Calculated properties

| formula | symmetry | functional | remark | result |
|---|---|---|---|---|
| Ti2Si2O7 | C2/m | r²SCAN+rVV10 | - | largest atomic moment 0.69 μB; magnetisation 0.00 T; lead of parallel spins over the best other order -3 meV per magnetic atom |
| NbHf4ScSi4 | P4/m | r2SCAN | - | largest atomic moment 0.15 μB; magnetisation 0.05 T; size of the spin polarisation at Fermi level 6 % |
| SrZn15V16O48 | P1 | r²SCAN+U | the magnetic order is undecided | largest atomic moment 0.79 μB; magnetisation 0.22 T; lead of parallel spins over the best other order 0.0 meV per magnetic atom |
| Nb3Sc2Si3 | P63/mcm | r2SCAN | the magnetic order is undecided | largest atomic moment 0.15 μB; magnetisation 0.10 T; size of the spin polarisation at Fermi level 31 %; lead of parallel spins over the best other order 2.1 meV per magnetic atom |
| AlCo6Mn5 | P-3m1 | r2SCAN | the magnetic order is undecided | largest atomic moment 2.97 μB; magnetisation 1.70 T; size of the spin polarisation at Fermi level 97 %; lead of parallel spins over the best other order 3 meV per magnetic atom |
| FeNi2Se4 | C2/m | r2SCAN | - | largest atomic moment 3.33 μB; magnetisation 0.16 T; size of the spin polarisation at Fermi level 62 %; lead of parallel spins over the best other order 26 meV per magnetic atom |
| ZnCo2Hf2 | P4/mbm | r2SCAN | - | largest atomic moment 1.11 μB; magnetisation 0.00 T; size of the spin polarisation at Fermi level 0.00 %; lead of parallel spins over the best other order -8 meV per magnetic atom |
| V2P3O10 | P21/m | r²SCAN+rVV10 | - | largest atomic moment 1.83 μB; magnetisation 0.00 T; lead of parallel spins over the best other order -7 meV per magnetic atom |